[r2SCAN] amorphous gallium zinc oxide with an atomic Ga:Zn ratio of 1:1, Zn atom (bonded to 4 O at 1.96 to 2.10 Å), defect-free, quenched sample 2 (remark: such values missed their lab check; a learned potential made the glass): C_Q (e²qQ/h) of ⁶⁷Zn = 15.8 MHz, electric field gradient asymmetry parameter = 0.50
[RPBE] Cd at the Σ5 (210)[001] symmetric tilt grain boundary in fcc Al, one solute atom per 0.89 nm² (remark: only its sign in r2SCAN was checked against measurements): Rice-Wang strengthening energy per solute atom (positive = strengthening, negative = embrittling), solute in its most stable site on either fracture surface = -0.41 eV
[HSE06 on r2SCAN geometries] amorphous indium gallium zinc oxide with an atomic ratio of In:Ga:Zn = 3:1:2, O atom (bonded to 2 In and 2 Zn; 2.69 Å from the defect) at an O vacancy holding one H (charge -1; as H on metal; the missing O was bonded to 3 In and 1 Zn; nearest metals Zn at 1.7 Å, In at 2.1 Å, In at 2.4 Å, In at 2.5 Å and In at 3.5 Å) (remark: such values missed their lab check; a learned potential made the glass; it may ionize in a larger cell; metals trap two of the electrons, and in HSE06 such forms are almost never as stable as charge +1): C_Q(¹⁷O) = 4.60 MHz
[r2SCAN ΔSCF] rutile TiO2 (P42/mnm, tetragonal), interstitial H atom adjacent to an interstitial H atom, charge +2, atom: O with 1 H at 0.98 Å and 3 Ti at 2.09 to 2.18 Å, 1.0 Å from the defect (remark: such values missed their lab check): ΔBE(O 1s) vs. defect-free bulk = 1.74 eV, initial-state component of the oxygen 1s XPS chemical shift, referenced to the defect-free host = 0.82 eV, final-state term of the O 1s CLS (referenced to the defect-free bulk) = 0.92 eV
[ωB97M-V/SMD//B3LYP-D4] the aqueous cleavage of the Si-N bond of Si(OH)3-NH2 (a cluster model of silicon nitride) by F⁻ with NH4⁺, 3 further explicit waters, etchant at 1 mol/L, its parts already together, associative path (remark: this method missed its lab check; ωB97M-V's Si-N barriers are far below those from measured etch rates): gas-phase electronic contribution to the activation free energy at 25 °C = -29.5 kJ/mol, continuum solvation contribution to the Gibbs energy of activation at 25 °C = -1.2 kJ/mol, zero-point energy contribution to the Gibbs free energy of activation at 25 °C = 17.4 kJ/mol, thermal enthalpy component of the free energy barrier at 25 °C = -3.0 kJ/mol, entropic contribution (−TΔS‡) to the Gibbs free energy of activation at 25 °C = 57.1 kJ/mol
[LAK on r2SCAN geometries] amorphous indium zinc oxide with an atomic In:Zn ratio of 1:2, metal atom (of those within 4 Å) whose 1s level changes most at an O vacancy (charge +2) (remark: such values missed their lab check; a learned potential made the glass; some sites include a lasting rearrangement of the glass): absolute ⁶⁷Zn C_Q (mean of 4 sites where that metal is Zn) = 54.0 MHz, ⁶⁷Zn C_Q magnitude (min of 4 Zn sites) = 48.9 MHz, maximum absolute nuclear quadrupole coupling constant C_Q of zinc-67 among 4 sites where that atom is zinc = 56.4 MHz, 1σ dispersion in the magnitude of C_Q (e²qQ/h) for ⁶⁷Zn over 4 zinc sites = 3.5 MHz
[ωB97M-V//ωB97X-D3(BJ)] gaseous ScCp2, name: bis(cyclopentadienyl)scandium: Sc 3d weight in the hole orbital created by vertical ionization = 65 %, C 2p weight in the hole orbital created by vertical ionization = 15 %, ionized-orbital character not attributable to occupied free-atom shells (vertical ionization) = 19 %, RMS radius of the orbital vacated by vertical ionization = 1.5 Å
[RPBE//r2SCAN+rVV10] originally adsorbate-free amorphous HfO2 following oxygen-to-fluorine exchange (2.5 O removed per nm², 2 F added per O removed), reaction O(surface) + F2(g) → 2 F(surface) + 1/2 O2(g), 1.20 nm² cell (remark: not checked against measurements; a rebuilt layer, which a real surface needn't reach; one patch of a glass that a learned potential made): average reaction energy from zero to this coverage = -5.01 eV
[PBEsol on HSE06 geometries] 4H-SiC (P63mc, hexagonal), O incorporated on the C sublattice adjacent to a Si monovacancy, 4H polytype, charge +1, spin 3/2, on the hexagonal site of C and the quasi-cubic site of Si, about Cs symmetry, nucleus: C with 4 Si at 1.88 to 1.90 Å, 2.9 Å from the atom with the most spin, mean of 3 alike (remark: a state with opposed spins is lower; not HSE06's ground state): ¹³C Fermi contact term a = 6.21 MHz, anisotropic ¹³C HFC A_aniso (A∥ = A_iso + 2A_aniso) = 2.00 MHz, atomic spin population (Voronoi partitioning) = 0.057 electrons
[r2SCAN+rVV10//rev-vdW-DF2] reaction SiF2CH3(a) → SiFCH3(a) + F(a) on PtSi(011), Si termination, b < a < c axis convention (remark: not checked against measurements): ΔrE for separately adsorbed species = -0.14 eV
[rev-vdW-DF2//PBE0-D3(BJ)] gas-phase reaction CoCp2 → Co + [CH]1[CH][CH][CH]([CH]2[CH][CH][CH][CH]2)[CH]1 (remark: the same calculation in ωB97M-V missed its lab check on main-group barriers; the saddle lies below the separated products; a ground state's spin is unsure; a bond opens before this saddle, over an unknown barrier; the products need a change of spin): enthalpy of activation at 298 K for a single step = 253.4 kJ/mol
[r2SCAN] β-Ga2O3 (C2/m), C on O's site next to Si on Ga's site, charge -1, on the O site with 4 Ga at 1.87 to 2.07 Å and the Ga site with 4 O at 1.84 to 1.87 Å, atom: Si with 3 O at 1.69 to 1.70 Å and 1 C at 1.76 Å, part of the defect: ground-state q_Bader(Si) = 3.07 e
[PW6B95-D3(BJ)//ωB97X-D3(BJ)] addition WOF4(g) + BH3(g) → WH(BH2O)F4(g) (remark: not checked against measurements): TS enthalpy at 298 K relative to separated reactants (singlet pathway, step 2 of 2) = -6.4 kJ/mol
[PBE0-D3(BJ)] gas-phase reaction B(SH)3 → B(SH)2 + SH: B-S bond distance to the departing ligand in the reactant complex = 1.801 Å, total Wiberg-Mayer bond order to the leaving ligand = 1.26, relaxed force constant of the dissociating bond = 320 N/m, total Bader charge of the departing ligand in the reactant complex = -0.58 e, vertical electronic dissociation energy (unrelaxed fragments) = 436 kJ/mol
[PBEsol + defect scattering theory] RuSi (Pm-3m, cubic), Co incorporated on the Ru sublattice (remark: not checked against measurements; it's magnetic in only some functionals): residual resistivity per atomic percent in the dilute limit = 1.63 μΩ cm per at.%
[r2SCAN+rVV10] monoclinic (P21/c) Hf0.5Zr0.5O2 with Sc on 6.25% of the cation sites and compensating vacancies on 1.56% of the O sites, clamped to the polar phase's (001) plane at +2% biaxial strain, in its own lowest orientation, one quasi-random Hf15Zr15Sc2O63 cell (remark: not checked against measurements): εr^S (static, mean) = 18.1, low-frequency clamped dielectric constant normal to the film, long and twofold axes in-plane = 20.3, tr(ε∞)/3 = 4.67, ε_min^S (static, smallest principal value) = 15.5, intermediate principal component of the static permittivity tensor (clamped) = 18.6, largest principal static dielectric constant at fixed strain = 20.3